| compound | space group | theory | bulk modulus B [GPa] |
|---|---|---|---|
| Hf3CoIrCuAl3 | P-6 | r²SCAN | 159 |
| TaNbNiRh | P4mm | r²SCAN | 222 |